crystal	case	functional	remark	O-O bond length [Å]	highest harmonic wavenumber of the defect's atoms, with the host held [cm-1]	mean Bader charge of that O [e]
interstitial O in amorphous InGaZnO4	charge 0, as a peroxide ion, with O bonded to In at 2.24 Å, In at 2.25 Å, In at 2.30 Å, and O bonded to Ga at 2.09 Å, Ga at 2.32 Å	r2SCAN	a learned potential made the glass	1.495	825	-0.71